Simulation summary

## rhombohedral GaInO4Zn in R3m, In-site Na (Na_In), modeled as ordered, uncharged defect
PBEsol (partly with r²SCAN force constants) + T-matrix results
remark: not checked against measurements; the real, disordered material conducts heat much less well
lowest phonon scattering resonance frequency (sharp or broad) from phase-shift analysis: 2.3 THz